Simulation summary

We ran HSE06 hybrid DFT on Zn7HgSe7Te in P3m1, No. 156 (-1% axial strain in the [0001] direction) and found that its average lateral strain is 0.254 %. We ran HSE12s+SOC on AlTaN2O in P4mm, No. 99 (external pressure of 10 GPa) and found that its second-order elastic constant C13 is 114.4 GPa, its second-order elastic constant C33 is 100.3 GPa, its second-order elastic constant C44 is 25.53 GPa, its ν_VRH is 0.307, its isotropic aggregate V_P is 5.559 km s⁻¹ and its polycrystalline shear wave velocity is 2.936 km s⁻¹. We ran TASK on Fe3TlCd2 in P4/mmm, No. 123 and found that its mean density of states in a window of roughly ±0.2 eV centred on E_F is 0.437 states/eV per atom, its spin polarization around the Fermi energy is -48.30 % and its max. atomic spin moment m_s is 3.141 μ_B. We ran DFT (PBEsol) on Na4Y2ScInS8 in C2/m (+1% biaxial strain in the (100) plane) and found that its median optical transition energy is 5.410 eV, its ΔE vs. the undeformed cell is 1.248 meV atom⁻¹ and its average in-plane stress (tensile positive) is 1.056 GPa.